Calculated properties

Q: What does DFT (r2SCAN) give for SrMg2Ni2 in I4/mmm, tetragonal?
A: The Sr 4d partial density of states at the Fermi level per eV per Sr atom is 0.31 and the Ni 3d partial density of states at the Fermi level per eV per Ni atom is 0.53.